Calculated properties

β-Si<sub>3</sub>N<sub>4</sub>(0001) with surface group densities of 6.0 nm⁻² for NH<sub>2</sub> and 6.0 nm⁻² for NH, etch step (*N)SiF3 + H2S(g) → *NH + SiF3(SH)(g) (H2S breaking the last Si-N back bond; once the site has reacted with 2 HF; the site also has a dative bond), computational cell spanning 1.50 nm² in the surface plane | rev-vdW-DF2//r²SCAN+rVV10 (remark: not checked against measurements; the reference surface relaxed to a lower form) | ΔE<sub>ads</sub> prior to reaction (< 0 when bound) -0.33 eV
rutile SnO2 (space group P42/mnm), Nb on Sn's site next to Zn on Sn's site, charge +1, spin 1, about C1 symmetry, nucleus: O with 2 Sn at 2.15 to 2.17 Å and 1 Zn at 2.32 Å, with the most spin | HSE06 | isotropic hyperfine parameter a for ¹⁷O -25.1 MHz | A<sub>dip</sub>(¹⁷O) (A∥ = A<sub>iso</sub> + 2A_dip) -67.2 MHz | ¹⁷O quadrupole coupling constant -14.2 MHz | EFG asymmetry parameter η 0.35 | net spin within the atom's Voronoi cell 0.932 electrons | s-orbital spin population in the atom's PAW sphere 0.013 electrons